Simulation summary

Within r2SCAN+rVV10, Hf(NEtMe)4 adsorbed on bare Al(111) (non-dissociative adsorption, θ = 0.69 nm⁻²) (remark: this method missed its lab check) is found to have an adsorption energy (negative if bound) of -1.52 eV.
PF₃-precovered (1.9 nm⁻²), Al-terminated RuAl(100) with adsorbed Al(CH₃)₃ (slab area 1.07 × 10⁻¹⁴ cm² per cell) was studied in r2SCAN+rVV10//rev-vdW-DF2 (remark: the same calculation in rev-vdW-DF2 missed its lab check on clean surfaces; an adsorbed state may be short-lived), where its adsorption energy (negative if bound) equals -1.97 eV and its change in adsorption energy from the clean surface (positive if weaker) equals -0.26 eV.
Ru(EtCp)2 adsorbed on Ge(100)-(2×1), with one OH and one H on each dimer, and every OH on the same side of the row (non-dissociative adsorption, θ = 0.78 nm⁻²) was studied in ωB97M-V//r2SCAN+rVV10 (remark: not checked against measurements), where its adsorption energy (negative if bound) equals -0.94 eV.
WCl5 adsorbed on a free monolayer of WSe2 (coverage 0.66 per nm², intact) was studied in r2SCAN+rVV10 (remark: not checked against measurements; the gap nearly closes, so it's sensitive to the cell and method), where its adsorption energy (negative if bound) equals -0.49 eV.
Within ωB97M-V//r2SCAN+rVV10, NO at the mono-H-terminated Si(110) surface, one H per topmost Si (non-dissociative adsorption, θ = 0.80 nm⁻²) (remark: not checked against measurements; at best metastable, as a reacted form is lower in r2SCAN+rVV10) is found to have an adsorption energy (negative if bound) of -0.11 eV.
Within RPBE-D3//r2SCAN+rVV10, SiHCl₃ adsorbate on a hydroxylated In₂O₃(111) surface (bixbyite structure) with a bridging OH coverage of 3.4 per nm² (non-dissociative adsorption, θ = 0.56 nm⁻²) (remark: not checked against measurements) is found to have an adsorption energy (negative if bound) of -1.00 eV.
Within optB88-vdW//rev-vdW-DF2, HI(ads) on Ru(0001) at a preadsorbed DMBD coverage of 1.3 nm⁻² (1.59 nm² cell, dmbd: 2,3-dimethylbutadiene) (remark: the same calculation in rev-vdW-DF2 missed its lab check on clean surfaces) is found to have an adsorption energy (negative if bound) of -0.77 eV.
HBr adsorbed on the clean Nb(110) surface (non-dissociative adsorption, θ = 0.81 nm⁻²) was studied in r2SCAN+rVV10 (remark: this method missed its lab check; at best metastable, as a reacted form is lower in r2SCAN+rVV10), where its adsorption energy (negative if bound) equals -0.44 eV.